Formula & Case & Theory & Remark & Energy change on moving the solute from a substitutional site in bulk Cu to the most stable segregation site [eV] \\
\hline
Ag solute atom at the [1-10]-axis Σ11 symmetric tilt CSL boundary on the (113) plane of fcc Cu & 1 solute atom per 0.85 nm² & GGA-PBEsol & the same calculation in r2SCAN missed its lab check & -0.25 \\